Calculated properties

We ran DFT-r2SCAN on K<sub>2</sub>SnF<sub>6</sub>·H<sub>2</sub>O (space group #70) and found that its ⟨V<sub>Bader</sub>⟩(K) is 19.5 Å³, its ⟨V<sub>Bader</sub>⟩(Sn) is 9.3 Å³, its ⟨V<sub>Bader</sub>⟩(O) is 22.0 Å³, its ⟨V<sub>Bader</sub>⟩(H) is 2.4 Å³ and its ⟨V<sub>Bader</sub>⟩(F) is 16.8 Å³.

When Sc<sub>4</sub>FeGa<sub>12</sub> (space group #229) is calculated with DFT-r2SCAN, the magnetic moment per atom is 0.10 μ_B/atom.

When V7Se12 (space group C2/m) is calculated with r2SCAN+rVV10, the ⟨V<sub>Bader</sub>⟩(V) is 10.2 Å³ and the ⟨V<sub>Bader</sub>⟩(Se) is 25.2 Å³.

When Ag<sub>5</sub>SiTe<sub>6</sub> (space group #12) is calculated with r2SCAN+rVV10, the ⟨V<sub>Bader</sub>⟩(Ag) is 19.9 Å³, the ⟨V<sub>Bader</sub>⟩(Si) is 15.1 Å³ and the ⟨V<sub>Bader</sub>⟩(Te) is 29.6 Å³.

We ran r2SCAN+rVV10 on Sr3CaPa2P6 (space group C2/m) and found that its hole effective mass m<sub>h</sub>* at 12° from [100] is 1.6 mₑ, its hole eff. mass (b direction) is 2.2 mₑ and its hole effective mass at 12° from the normal to the ab plane is 2.7 mₑ.

We ran DFT-r2SCAN on Y<sub>3</sub>Mg<sub>4</sub>Ag (space group #123) and found that its real part of the relative permittivity at 633 nm is -9.0 and its dielectric loss factor ε″ at 633 nm wavelength is 17.

When La<sub>7</sub>Nb<sub>3</sub>W<sub>4</sub>O<sub>30</sub> (space group #2) is calculated with DFT-r2SCAN, the ⟨V<sub>Bader</sub>⟩(La) is 17.5 Å³, the ⟨V<sub>Bader</sub>⟩(Nb) is 9.3 Å³, the ⟨V<sub>Bader</sub>⟩(W) is 9.0 Å³ and the ⟨V<sub>Bader</sub>⟩(O) is 13.2 Å³.

When Ca<sub>2</sub>MgSi<sub>2</sub> (space group #127) is calculated with DFT-r2SCAN, the volume-normalised absorption cross-section of a small spherical particle in water over 400–700 nm is 13 μm²/μm³ and the volume-normalised absorption cross-section of a small spherical particle in water over 700–1350 nm is 8.7 μm²/μm³.

When CuGa<sub>2</sub>GeO<sub>6</sub> (space group #1) is calculated with DFT-HSE06, the maximum absolute site-projected moment within Cu spheres is 0.77 μ_B.

When ZnFe(CO<sub>3</sub>)<sub>2</sub> (space group #2) is calculated with r2SCAN+U, the pressure coefficient of the band gap dE_g/dP is -16.3 meV/GPa, the theoretical ∂E<sub>g</sub>/∂(ln V) is 2.03 eV, the theoretical volume deformation potential of the minimum direct band gap is 1.78 eV, the log-log slope of magnetic moment versus volume is 0.02 and the bulk modulus under hydrostatic loading is 124 GPa.

We ran r2SCAN+rVV10 on InGa2I3 (space group I4/mmm) and found that its unsigned quadrupole coupling constant (QCC) of Ga is 5.11 MHz and its highest Ga NQR frequency is 2.55 MHz.

When K2ThS3 (space group C2/m) is calculated with r2SCAN+rVV10 shifted to the HSE06 gap, the static index of refraction (electronic only) is 2.09, the ion-clamped dielectric constant is 4.37, the index of refraction at 589 nm is 2.18, the long-wavelength Δn is 0.079, the Δn at 589 nm is 0.097 and the constringence is 17.

When TiFeIrSn (space group #216) is calculated with DFT-r2SCAN, the E<sub>f</sub> is -0.44 eV atom⁻¹.

In experiments on Li3AlF6 (Pna21), the refractive index is 1.3714. We ran r2SCAN shifted to the HSE06 gap on Li<sub>3</sub>AlF<sub>6</sub> (space group #33) and found that its refractive index for 589 nm light polarised parallel to the a-axis is 1.37, its refractive index at 589 nm for light polarized along b is 1.37 and its index of refraction along c at a wavelength of 589 nm is 1.38.

When K<sub>2</sub>SrSnCl<sub>6</sub> (space group #146) is calculated with r2SCAN+rVV10, the V/N is 31.8 Å³ per atom.

When VCr<sub>3</sub>As<sub>4</sub> (space group #10) is calculated with DFT-r2SCAN, the V/N is 16.8 Å³ per atom.

When La4BiTe7 (space group P-4m2) is calculated with r2SCAN+rVV10, the modulus of elasticity in shear is 29.9 GPa, the modulus of elasticity is 76.7 GPa, the Poisson coefficient is 0.28, the crystallographic density D<sub>x</sub> is 7.17 g/cm³, the bulk modulus under hydrostatic loading is 58.3 GPa and the A^U is 0.35.

When LuY<sub>3</sub>S<sub>4</sub> (space group #12) is calculated with DFT-r2SCAN, the imaginary part of the interband dielectric function at 3 eV is 1.2 and the imaginary part of the interband dielectric function at 5 eV is 2.9.

We ran DFT-r2SCAN on tetragonal CsTcO<sub>4</sub> and found that its effective mass of electrons is 4.80 mₑ.

We ran r2SCAN+rVV10 on Na<sub>2</sub>USn<sub>2</sub>S<sub>6</sub> (space group #12) and found that its E<sub>f</sub> is -1.07 eV atom⁻¹.

When Sr<sub>3</sub>PbF<sub>8</sub> (space group #139) is calculated with r2SCAN shifted to the HSE06 gap with spin–orbit coupling, the direct absorption onset at α = 1 μm⁻¹ is 6.37 eV, the theoretical absorption edge offset above E<sub>g</sub> is 0.18 eV, the direct absorption onset at α = 10 μm⁻¹ is 6.37 eV, the direct contribution to the absorption coefficient at 589 nm is 0.00 per μm and the ideal PCE at 0.5 μm absorber thickness (direct transitions only) is 0.0 %.

When IrPd<sub>2</sub>Zn<sub>4</sub> (space group #139) is calculated with DFT-r2SCAN, the bare conduction-electron plasma energy E<sub>p</sub> is 5.59 eV, the lowest bare plasma energy over all polarisations is 4.78 eV, the position of the lowest plasmon resonance is 12.85 eV, the Q<sub>LSP</sub> (−ε′/ε″) at 633 nm is 0.04, the solar energy absorption of an opaque layer is 42 % and the VLT (10 nm film) is 29 %.

We ran DFT-r2SCAN on the 99Ru Mössbauer parameters of HoRuGe (space group #62) and found that its chemical isomer shift of Ru relative to ruthenium metal is -0.36 mm/s, its nuclear quadrupole coupling constant of ruthenium is 0.48 mm/s, its main component V<sub>zz</sub> of the EFG tensor at Ru is 6.25 ×10²¹ V/m² and its EFG asymmetry parameter η at the Ru site is 0.20.

When TaV2Fe3 (space group P4/mmm) is calculated with DFT-r2SCAN, the imaginary part of the interband dielectric function at 0.5 eV is 131, the imaginary part of the interband dielectric function at 0.75 eV is 64, the imaginary part of the interband dielectric function at 1 eV is 38, the imaginary part of the interband dielectric function at 1.25 eV is 29, the imaginary part of the interband dielectric function at 1.5 eV is 26 and the imaginary part of the interband dielectric function at 2 eV is 19.